First-principles data

With PBEsol, we obtain for an α-In2Se3-type Al2SSe2 monolayer ordered S-Al-Se-Al-Se upward (AbCaB structure with sixfold metals and centred central anion on the polar form's lattice, measured from the polar form whose fourfold metal lies below) (remark: not checked against measurements) an energy relative to the polar form of 59.07 meV per 5-atom cell.